DFT results

crystal  case  functional  remark  result
CoCp(CO)2 adsorbed on bare monoclinic HfO2(001)  adsorbed without dissociation, 0.95/nm²  rev-vdW-DF2//r²SCAN+rVV10  not checked against measurements; the surface is metastable, as it has a lower form; a bond of the surface opens  adsorption energy (negative if bound) -1.89 eV
adsorbed CH$_3$ on Ru(10$\bar{1}$5) with preadsorbed O at 8.9 atoms/nm²  slab cell with a surface area of 1.35 nm²  RPBE//rev-vdW-DF2  the same calculation in rev-vdW-DF2 missed its lab check on clean surfaces; the layer rearranges into a higher form than its reference, and a lower one may exist; the search may have missed a lower arrangement of the layer  adsorption energy E$_{ads}$ (negative = bound) -1.36 eV; change in adsorption energy relative to the clean surface (positive = weaker binding) 0.76 eV
NiCl$_2$* on Al/Ni-terminated NiAl(110) precovered with 3.2 CH$_3$CH(CH$_2$)CH$_3$/nm²  slab cell with a surface area of 0.94 nm²  optB88-vdW//rev-vdW-DF2  the same calculation in rev-vdW-DF2 missed its lab check on clean surfaces; it may split as it lands  adsorption energy E$_{ads}$ (negative = bound) -3.17 eV; change in adsorption energy relative to the clean surface (positive = weaker binding) -0.08 eV
Hf(NEtMe)4 adsorbed on hydroxylated wurtzite ZnO(0001), with 5.6 bridging OH per nm²  adsorbed without dissociation, 0.69/nm²  ωB97M-V//r²SCAN+rVV10  not checked against measurements; the slab has an unscreened polarization field; a bond of the surface opens  adsorption energy (negative if bound) -3.00 eV